1. the aqueous cleavage of the Si-O bond of Si(CH3)2(OH)-OSi(OH)3 (a cluster model of a low-k organosilicate) by H3PO4, 3 further explicit waters, etchant at 1 mol/L, direct path with no adduct: ωB97M-V/SMD//B3LYP-D4 (remark: this method missed its lab check) gas-phase electronic contribution to the activation free energy at 25 °C -47.4 kJ/mol, contribution of implicit solvation to the free energy of activation at 25 °C 79.7 kJ/mol, ΔZPVE term in ΔG‡ (25 °C) 2.9 kJ/mol, thermal enthalpy contribution to the Gibbs free energy of activation at 25 °C -2.4 kJ/mol, activation entropy term −TΔS‡ at 25 °C 61.8 kJ/mol
2. Si–N bond rupture in the Si(OSiH$_3$)$_3$-NHSiH$_3$ cluster model of silicon oxynitride on acid hydrolysis by H$_3$O⁺ in aqueous medium, 3 extra explicit H2O, [etchant] = 1 M, associative pathway: ωB97M-V/SMD//B3LYP-D4 (remark: this method missed its lab check; ωB97M-V's Si-N barriers are far below those from measured etch rates) gas-phase electronic contribution to the activation free energy at 25 °C -75.2 kJ/mol, contribution of implicit solvation to the free energy of activation at 25 °C 49.7 kJ/mol, ΔZPVE term in ΔG‡ (25 °C) 17.6 kJ/mol, thermal enthalpy contribution to the Gibbs free energy of activation at 25 °C -3.4 kJ/mol, activation entropy term −TΔS‡ at 25 °C 64.5 kJ/mol
3. the aqueous cleavage of the Ge-Ge bond of GeH2(OH)-GeH3 (a cluster model of germanium) by F⁻, 3 further explicit waters, etchant at 1 mol/L, associative path: ωB97M-V/SMD//B3LYP-D4 (remark: this method missed its lab check; ωB97M-V's barriers for Ge and SiGe are far above those from measured etch rates) gas-phase electronic contribution to the activation free energy at 25 °C -10.6 kJ/mol, contribution of implicit solvation to the free energy of activation at 25 °C 85.0 kJ/mol, ΔZPVE term in ΔG‡ (25 °C) -3.1 kJ/mol, thermal enthalpy contribution to the Gibbs free energy of activation at 25 °C -3.2 kJ/mol, activation entropy term −TΔS‡ at 25 °C 58.6 kJ/mol
4. HF$_2$⁻-mediated Ge–O bond scission in the SiGe model cluster GeH$_2$(SiH$_3$)-OH in water, 3 extra explicit H2O, [etchant] = 1 M, associative pathway: ωB97M-V/SMD//B3LYP-D4 (remark: this method missed its lab check) gas-phase electronic contribution to the activation free energy at 25 °C -25.7 kJ/mol, contribution of implicit solvation to the free energy of activation at 25 °C 23.2 kJ/mol, ΔZPVE term in ΔG‡ (25 °C) 0.7 kJ/mol, thermal enthalpy contribution to the Gibbs free energy of activation at 25 °C -0.6 kJ/mol, activation entropy term −TΔS‡ at 25 °C 52.6 kJ/mol
5. the aqueous cleavage of the Si-N bond of Si(OH)3-NHSiH3 (a cluster model of silicon nitride) by water (helped by acetic acid), 3 further explicit waters, etchant at 1 mol/L, associative path: ωB97M-V/SMD//B3LYP-D4 (remark: this method missed its lab check; ωB97M-V's Si-N barriers are far below those from measured etch rates) gas-phase electronic contribution to the activation free energy at 25 °C -18.5 kJ/mol, contribution of implicit solvation to the free energy of activation at 25 °C -1.1 kJ/mol, ΔZPVE term in ΔG‡ (25 °C) 10.8 kJ/mol, thermal enthalpy contribution to the Gibbs free energy of activation at 25 °C -1.8 kJ/mol, activation entropy term −TΔS‡ at 25 °C 57.5 kJ/mol
6. F⁻-assisted Si–Ge hydrolysis step in the aqueous etching of SiGe (modeled by the Si(GeH$_3$)(OH)$_2$-GeH$_3$ cluster), 1 M etchant, +3 explicit H2O, direct reaction, no adduct formed: ωB97M-V/SMD//B3LYP-D4 (remark: this method missed its lab check; ωB97M-V's barriers for Ge and SiGe are far above those from measured etch rates) gas-phase electronic contribution to the activation free energy at 25 °C -74.8 kJ/mol, contribution of implicit solvation to the free energy of activation at 25 °C 74.9 kJ/mol, ΔZPVE term in ΔG‡ (25 °C) 1.1 kJ/mol, thermal enthalpy contribution to the Gibbs free energy of activation at 25 °C -1.3 kJ/mol, activation entropy term −TΔS‡ at 25 °C 58.3 kJ/mol
7. aqueous cleavage of the Ti-N bond of Ti(OOH)(OH)2-NHTi(OH)3 (a cluster model of titanium nitride in peroxide) by H2O2 (keeping its O-O bond), with 3 extra explicit water molecules and 1 M etchant, route where the new group first attaches to the metal: ωB97M-V/SMD//B3LYP-D4 (remark: this method missed its lab check; the metal has fewer neighbors than in many solids, so may react far more easily than its film; the metal may hold too few waters; ωB97M-V's barriers on metals are below measured ones; forms with a further bridge, which can be much lower, were left out) gas-phase electronic contribution to the activation free energy at 25 °C -19.4 kJ/mol, contribution of implicit solvation to the free energy of activation at 25 °C 13.5 kJ/mol, ΔZPVE term in ΔG‡ (25 °C) 6.5 kJ/mol, thermal enthalpy contribution to the Gibbs free energy of activation at 25 °C 0.4 kJ/mol, activation entropy term −TΔS‡ at 25 °C 53.2 kJ/mol
8. aqueous cleavage of the Si-O bond of Si(CH(CH3)2)(OH)2-OSiH3 (a cluster model of a low-k film or a silane's monolayer) by water (helped by H3PO4), 3 extra explicit H2O, [etchant] = 1 M, associative pathway: ωB97M-V/SMD//B3LYP-D4 (remark: this method missed its lab check) gas-phase electronic contribution to the activation free energy at 25 °C 34.8 kJ/mol, contribution of implicit solvation to the free energy of activation at 25 °C -8.2 kJ/mol, ΔZPVE term in ΔG‡ (25 °C) 9.7 kJ/mol, thermal enthalpy contribution to the Gibbs free energy of activation at 25 °C -6.0 kJ/mol, activation entropy term −TΔS‡ at 25 °C 70.0 kJ/mol
9. Ge–Si bond cleavage in Ge(SiH$_3$)(OH)$_2$-SiH$_3$ (SiGe cluster model) by OH⁻ and N(CH$_3$)$_4$⁺ in aqueous solution, explicit solvation by 3 extra waters, 1 molar etchant in preassociated form, associative channel: ωB97M-V/SMD//B3LYP-D4 (remark: this method missed its lab check; ωB97M-V's barriers for Ge and SiGe are far above those from measured etch rates) gas-phase electronic contribution to the activation free energy at 25 °C 63.6 kJ/mol, contribution of implicit solvation to the free energy of activation at 25 °C 12.5 kJ/mol, ΔZPVE term in ΔG‡ (25 °C) -12.5 kJ/mol, thermal enthalpy contribution to the Gibbs free energy of activation at 25 °C -3.9 kJ/mol, activation entropy term −TΔS‡ at 25 °C 8.4 kJ/mol
10. aqueous-phase Si-C bond scission by acidic hydrolysis (H$_3$O⁺) in the Si(OH)$_3$-CH$_2$CH$_2$SiH$_3$ cluster model of SiC or SiCO, explicit solvation by 3 extra waters, 1 molar etchant, dissociative channel: ωB97M-V/SMD//B3LYP-D4 (remark: this method missed its lab check; probably too high, as the hydronium must stay beside the bond) gas-phase electronic contribution to the activation free energy at 25 °C 116.4 kJ/mol, contribution of implicit solvation to the free energy of activation at 25 °C 24.5 kJ/mol, ΔZPVE term in ΔG‡ (25 °C) -5.0 kJ/mol, thermal enthalpy contribution to the Gibbs free energy of activation at 25 °C 0.1 kJ/mol, activation entropy term −TΔS‡ at 25 °C 52.9 kJ/mol
11. breaking of the Si–N bond by two molecules of aqueous HF in a Si(NH$_2$)$_2$(OH)-NHSiH$_3$ cluster representing silicon nitride, explicit solvation by 3 extra waters, 1 molar etchant in preassociated form, associative channel: ωB97M-V/SMD//B3LYP-D4 (remark: this method missed its lab check; probably overstates the barrier, as another protonated group would leave first; ωB97M-V's Si-N barriers are far below those from measured etch rates) gas-phase electronic contribution to the activation free energy at 25 °C 40.7 kJ/mol, contribution of implicit solvation to the free energy of activation at 25 °C 17.2 kJ/mol, ΔZPVE term in ΔG‡ (25 °C) -6.8 kJ/mol, thermal enthalpy contribution to the Gibbs free energy of activation at 25 °C -0.8 kJ/mol, activation entropy term −TΔS‡ at 25 °C 0.6 kJ/mol
12. HF-assisted hydrolysis of the Si–N bond in the silicon nitride cluster model Si(NHSiH$_3$)$_3$-NH$_2$ in aqueous solution, 3 extra explicit H2O, [etchant] = 1 M, associative pathway: ωB97M-V/SMD//B3LYP-D4 (remark: this method missed its lab check; ωB97M-V's Si-N barriers are far below those from measured etch rates) gas-phase electronic contribution to the activation free energy at 25 °C 117.9 kJ/mol, contribution of implicit solvation to the free energy of activation at 25 °C -30.5 kJ/mol, ΔZPVE term in ΔG‡ (25 °C) -5.6 kJ/mol, thermal enthalpy contribution to the Gibbs free energy of activation at 25 °C -1.3 kJ/mol, activation entropy term −TΔS‡ at 25 °C 1.2 kJ/mol
13. the aqueous cleavage of the Si-P bond of SiH2(OH)-PH2 (a cluster model of phosphorus-doped silicon) by HF2⁻, 3 further explicit waters, etchant at 1 mol/L, associative path: ωB97M-V/SMD//B3LYP-D4 (remark: this method missed its lab check; rough, as its top isn't a saddle) gas-phase electronic contribution to the activation free energy at 25 °C -16.7 kJ/mol, contribution of implicit solvation to the free energy of activation at 25 °C 15.8 kJ/mol, ΔZPVE term in ΔG‡ (25 °C) 2.9 kJ/mol, thermal enthalpy contribution to the Gibbs free energy of activation at 25 °C 0.8 kJ/mol, activation entropy term −TΔS‡ at 25 °C 46.9 kJ/mol
14. aqueous Si-O scission with the HF/H$_3$O⁺ pair as the etchant (Si(OSiH$_3$)(OH)$_2$-OH cluster for SiO$_2$), explicit solvation by 3 extra waters, 1 molar etchant in preassociated form, associative channel: ωB97M-V/SMD//B3LYP-D4 (remark: this method missed its lab check) gas-phase electronic contribution to the activation free energy at 25 °C -37.4 kJ/mol, contribution of implicit solvation to the free energy of activation at 25 °C 26.9 kJ/mol, ΔZPVE term in ΔG‡ (25 °C) 16.0 kJ/mol, thermal enthalpy contribution to the Gibbs free energy of activation at 25 °C -3.4 kJ/mol, activation entropy term −TΔS‡ at 25 °C 61.6 kJ/mol
15. breaking of the In-O bond in a cluster model of In$_2$O$_3$, In(OH)$_2$(H$_2$O)-OIn(OH)$_2$(H$_2$O), on reaction with NH$_3$ in the aqueous phase, with 3 extra explicit water molecules and 1 M etchant, route where the new group first attaches to the metal: ωB97M-V/SMD//B3LYP-D4 (remark: this method missed its lab check; the metal has fewer neighbors than in many solids, so may react far more easily than its film; the metal may hold too few waters; ωB97M-V's barriers on metals are below measured ones; forms with a further bridge, which can be much lower, were left out) gas-phase electronic contribution to the activation free energy at 25 °C 65.7 kJ/mol, contribution of implicit solvation to the free energy of activation at 25 °C -26.4 kJ/mol, ΔZPVE term in ΔG‡ (25 °C) 0.9 kJ/mol, thermal enthalpy contribution to the Gibbs free energy of activation at 25 °C -3.4 kJ/mol, activation entropy term −TΔS‡ at 25 °C 6.8 kJ/mol
16. HCl-induced Y–O bond scission in Y(OH)$_2$(H$_2$O)-OSi(OH)$_3$ (a cluster representing yttrium silicate) in water, 3 extra explicit H2O, [preassociated etchant] = 1 M, via initial coordination of the entering group to the metal: ωB97M-V/SMD//B3LYP-D4 (remark: this method missed its lab check; the metal has fewer neighbors than in many solids, so may react far more easily than its film; the metal may hold too few waters; ωB97M-V's barriers on metals are below measured ones; forms with a further bridge, which can be much lower, were left out) gas-phase electronic contribution to the activation free energy at 25 °C -1.3 kJ/mol, contribution of implicit solvation to the free energy of activation at 25 °C 36.4 kJ/mol, ΔZPVE term in ΔG‡ (25 °C) -1.3 kJ/mol, thermal enthalpy contribution to the Gibbs free energy of activation at 25 °C -4.6 kJ/mol, activation entropy term −TΔS‡ at 25 °C 9.9 kJ/mol
17. cleavage of the Si–Si bond in the Si cluster model SiH$_2$(OH)-SiH$_3$ by aqueous HF$_2$⁻, 3 extra explicit H2O, [etchant] = 1 M, associative pathway: ωB97M-V/SMD//B3LYP-D4 (remark: this method missed its lab check) gas-phase electronic contribution to the activation free energy at 25 °C -73.5 kJ/mol, contribution of implicit solvation to the free energy of activation at 25 °C 75.3 kJ/mol, ΔZPVE term in ΔG‡ (25 °C) 7.9 kJ/mol, thermal enthalpy contribution to the Gibbs free energy of activation at 25 °C -0.6 kJ/mol, activation entropy term −TΔS‡ at 25 °C 51.0 kJ/mol
18. Si–O bond cleavage in SiF$_3$-OSiH$_3$ (a cluster model of SiO$_2$) by F⁻ in aqueous solution, 3 extra explicit H2O, [etchant] = 1 M, associative pathway: ωB97M-V/SMD//B3LYP-D4 (remark: this method missed its lab check; rough, as its top isn't a saddle) gas-phase electronic contribution to the activation free energy at 25 °C -33.8 kJ/mol, contribution of implicit solvation to the free energy of activation at 25 °C 15.3 kJ/mol, ΔZPVE term in ΔG‡ (25 °C) 8.6 kJ/mol, thermal enthalpy contribution to the Gibbs free energy of activation at 25 °C -0.1 kJ/mol, activation entropy term −TΔS‡ at 25 °C 56.2 kJ/mol
19. aqueous cleavage of the Si-Si bond of SiH3-SiH3 (a cluster model of silicon) by OH⁻ with N(CH3)4⁺, explicit solvation by 3 extra waters, 1 molar etchant in preassociated form, associative channel: ωB97M-V/SMD//B3LYP-D4 (remark: this method missed its lab check) gas-phase electronic contribution to the activation free energy at 25 °C -63.4 kJ/mol, contribution of implicit solvation to the free energy of activation at 25 °C 40.1 kJ/mol, ΔZPVE term in ΔG‡ (25 °C) 12.3 kJ/mol, thermal enthalpy contribution to the Gibbs free energy of activation at 25 °C -2.8 kJ/mol, activation entropy term −TΔS‡ at 25 °C 55.3 kJ/mol
20. Si–Si oxidation reaction between the HO$_2$⁻ anion and the SiH(SiH$_3$)$_2$–SiH$_3$ molecular cluster model of silicon in water, explicit solvation by 3 extra waters, 1 molar etchant, oxidation in more than one elementary step: ωB97M-V/SMD//B3LYP-D4 (remark: this method missed its lab check) gas-phase electronic contribution to the activation free energy at 25 °C -95.6 kJ/mol, contribution of implicit solvation to the free energy of activation at 25 °C 82.9 kJ/mol, ΔZPVE term in ΔG‡ (25 °C) 4.1 kJ/mol, thermal enthalpy contribution to the Gibbs free energy of activation at 25 °C 1.6 kJ/mol, activation entropy term −TΔS‡ at 25 °C 47.5 kJ/mol
21. OH⁻-mediated Sc–O bond scission in the Sc$_2$O$_3$ model cluster ScF$_2$(H$_2$O)-OSc(OH)$_2$(H$_2$O) in water, hydrolysis in 1 M etchant with 3 extra explicit solvent waters: ωB97M-V/SMD//B3LYP-D4 (remark: this method missed its lab check; the metal has fewer neighbors than in many solids, so may react far more easily than its film; the metal may hold too few waters; ωB97M-V's barriers on metals are below measured ones; forms with a further bridge, which can be much lower, were left out) gas-phase electronic contribution to the activation free energy at 25 °C 29.6 kJ/mol, contribution of implicit solvation to the free energy of activation at 25 °C 16.9 kJ/mol, ΔZPVE term in ΔG‡ (25 °C) 3.9 kJ/mol, thermal enthalpy contribution to the Gibbs free energy of activation at 25 °C -4.9 kJ/mol, activation entropy term −TΔS‡ at 25 °C 9.6 kJ/mol
22. breaking of the Ge-O bond in a cluster model of SiGe, GeH$_2$(SiH$_3$)-OH, on reaction with H$_3$PO$_4$ in the aqueous phase, 3 extra explicit H2O, [etchant] = 1 M, associative pathway: ωB97M-V/SMD//B3LYP-D4 (remark: this method missed its lab check) gas-phase electronic contribution to the activation free energy at 25 °C -54.3 kJ/mol, contribution of implicit solvation to the free energy of activation at 25 °C 44.2 kJ/mol, ΔZPVE term in ΔG‡ (25 °C) 3.2 kJ/mol, thermal enthalpy contribution to the Gibbs free energy of activation at 25 °C -0.8 kJ/mol, activation entropy term −TΔS‡ at 25 °C 54.1 kJ/mol
23. Si–O bond rupture in SiH$_3$-OH on reaction with H$_3$PO$_4$ in aqueous medium, 3 extra explicit H2O, [etchant] = 1 M, associative pathway: ωB97M-V/SMD//B3LYP-D4 (remark: this method missed its lab check) gas-phase electronic contribution to the activation free energy at 25 °C -32.9 kJ/mol, contribution of implicit solvation to the free energy of activation at 25 °C 37.4 kJ/mol, ΔZPVE term in ΔG‡ (25 °C) 4.7 kJ/mol, thermal enthalpy contribution to the Gibbs free energy of activation at 25 °C -4.3 kJ/mol, activation entropy term −TΔS‡ at 25 °C 55.3 kJ/mol
24. the aqueous oxidation of the In-Sb bond of InCl2(H2O)-SbH2 (a cluster model of InSb) by Br2, 3 further explicit waters, etchant at 1 mol/L, one-step oxidation: ωB97M-V/SMD//B3LYP-D4 (remark: this method missed its lab check; rough, as its top isn't a saddle; B3LYP-D4 and ωB97M-V disagree, so the saddle may be misplaced; the metal has fewer neighbors than in many solids, so may react far more easily than its film; the metal may hold too few waters; ωB97M-V's barriers on metals are below measured ones) gas-phase electronic contribution to the activation free energy at 25 °C -33.6 kJ/mol, contribution of implicit solvation to the free energy of activation at 25 °C 10.9 kJ/mol, ΔZPVE term in ΔG‡ (25 °C) 5.9 kJ/mol, thermal enthalpy contribution to the Gibbs free energy of activation at 25 °C -0.8 kJ/mol, activation entropy term −TΔS‡ at 25 °C 61.3 kJ/mol